substitutional nitrogen impurity (N_O) in amorphous InGaZnO4 prepared by melt quenching at 3 K/ps, fourfold-coordinated O site, originally 1.85 Å from Ga, 1.97 and 2.14 Å from two Zn, 2.21 Å from In, Fermi level at the bottom of the conduction band, ½N2 and ½O2 as references by hybrid DFT (HSE06) (remark: a learned potential made the glass; not checked against measurements, and a related check on crystals missed; one site in one model) → formation energy at charge -1 3.71 eV
V_O near the interfaces of SiO2 on polar-terminated GaN, 1.4 Å from the N-face GaN (000-1) interface (interface 2) into the amorphous SiO2, bonded to 2 Si, EF at the GaN VBM, O2-molecule reservoir by DFT (r2SCAN) (remark: one site in one model; not checked against measurements) → formation energy of the defect with charge q = +1 4.32 eV, formation energy of the defect with charge q = 0 5.04 eV
N2 interstitial in amorphous In-Ga oxide with a cation ratio of In:Ga = 1:2, adjacent to a void, where the charge 0 state is an N2 molecule with no metal bound to either N, Fermi energy at the conduction band edge, relative to gaseous N2 by HISS (remark: a learned potential made the glass; not checked against measurements; without dispersion; one site in one model; includes a lasting rearrangement of the glass) → formation energy at charge 0 1.68 eV
a Si vacancy near the interface of SiO2 on the polar faces of 4H-SiC, 5.8 Å into the 4H-SiC from interface 1, the Si face, (0001), of 4H-SiC against SiO2, at a site bonded to 4 C, Fermi level at the VBM of 4H-SiC, against Si by HISS (remark: one site in one model; not checked against measurements) → formation energy of the defect with charge q = -1 9.81 eV, formation energy of the defect with charge q = -2 12.54 eV, formation energy of the defect with charge q = -3 15.98 eV
Mo(110) with adsorbed SiF3 by optB88-vdW//rev-vdW-DF2 (remark: the same calculation in rev-vdW-DF2 missed its lab check) → energy of formation from HF(g), SiH4(g) and H2(g) -5.21 eV
fluorine substituting for oxygen in amorphous indium gallium oxide with In:Ga = 2:1, mean over sites, EF = Ec, versus ½F2 and ½O2 by hybrid DFT (HSE06) (remark: a learned potential made the glass; not checked against measurements) → formation energy at charge +1 -1.12 eV
interstitial H near the interface of Si3N4 on Si(001), 0.5 Å into the Si from interface 1, bonded to 1 N at charge +1, bonded to 2 Si at charge -1, Fermi level at the VBM of Si, against H2 molecules by HISS (remark: one site in one model; the H stays a proton, with its electrons on the stack's own atoms; not checked against measurements) → formation energy of the defect with charge q = 0 1.03 eV
CCC adsorbed on the Si-terminated CoSi2(111) surface by r2SCAN+rVV10//rev-vdW-DF2 (remark: the same calculation in rev-vdW-DF2 missed its lab check; the surface itself rearranges) → formation energy (reference species: CH4(g), H2(g)) 6.97 eV
F occupying the oxygen site in amorphous 2:3:1 In-Ga-Zn oxide, O site with bond lengths of 1.87, 2.04 Å (O–Ga) and 2.26, 2.41 Å (O–In) before defect formation, εF at the CBM, μ = ½E(F2) and ½E(O2) by DFT (r2SCAN) (remark: a learned potential made the glass; not checked against measurements; one site in one model; may include the glass's own relaxation; in a larger cell the conduction band may take its electrons) → formation energy at charge -1 1.24 eV
W(110) with adsorbed CH2ICH by r2SCAN+rVV10//rev-vdW-DF2 (remark: the same calculation in rev-vdW-DF2 missed its lab check; some starts fell apart, so it may be short-lived) → energy of formation from CH4(g), HI(g) and H2(g) 0.57 eV
O vacancy near the interface in Hf0.5Zr0.5O2/SiO2/Si(001), 2.8 Å into the amorphous Hf0.5Zr0.5O2 from interface 3, the second interface of SiO2 with Hf0.5Zr0.5O2, at a site bonded to 1 Hf + 3 Zr, Fermi level at the VBM of Si, against O2 molecules by hybrid DFT (HSE06) (remark: one site in one model; not checked against measurements) → formation energy of the defect with charge q = +1 5.73 eV, formation energy of the defect with charge q = 0 6.05 eV
interstitial F in amorphous In-Ga-Zn-O with an In:Ga:Zn atomic ratio of 4:1:1, site of a threefold-coordinated fluoride anion at charge -1, F–In distances of 2.11, 2.15 and 2.64 Å, Fermi energy at the conduction band edge, with respect to ½F2 by HSE06 (relaxed in HSE06) (remark: a learned potential made the glass; not checked against measurements; one site in one model) → formation energy at charge -1 -3.05 eV
CH2C adsorbed on the Si-terminated TaSi2(10-12) surface by RPBE//rev-vdW-DF2 (remark: the same calculation in rev-vdW-DF2 missed its lab check) → formation energy (reference species: CH4(g), H2(g)) 2.58 eV
O2 interstitial in amorphous Ga-Zn oxide with a cation ratio of Ga:Zn = 2:1, located by a void, where at net charge 0 it sits as triplet molecular O2, one O free of metal bonds and the other forming a 2.49 Å Zn–O bond, electron chemical potential at the CBM, gaseous O2 as reference state by HSE06 (relaxed in HSE06) (remark: a learned potential made the glass; not checked against measurements, and a related check on crystals missed; without dispersion; one site in one model) → formation energy at charge 0 0.83 eV, formation energy at charge -1 -0.84 eV, formation energy at charge -2 -2.28 eV
Zn_Al point defect close to the interface of amorphous Al2O3 on amorphous InGaZn4O7, 2.1 Å into the amorphous Al2O3 from interface 1, at a site bonded to 4 O, Fermi level at the VBM of amorphous InGaZn4O7, against hcp Zn and fcc Al by HISS (remark: one site in one model; a hybrid's energy for a metal is a doubtful reference; not checked against measurements) → formation energy of the defect with charge q = -1 6.97 eV
V_N near the interfaces of Si3N4 on polar-terminated Al0.25Ga0.75N, 3.3 Å into the Al0.25Ga0.75N from interface 2, the N face, (000-1), of Al0.25Ga0.75N against Si3N4, at a site bonded to 1 Al + 3 Ga, Fermi level at the VBM of Al0.25Ga0.75N, against N2 molecules by HISS (remark: one site in one model; not checked against measurements) → formation energy of the defect with charge q = +2 -0.31 eV, formation energy of the defect with charge q = +1 0.93 eV, formation energy of the defect with charge q = 0 4.71 eV, formation energy of the defect with charge q = -1 7.53 eV